## Mg$_{3}$Pd$_{4}$Al (I4/mmm)
LDA results
density of states within about 0.2 eV of the Fermi level: 0.396 states/eV per atom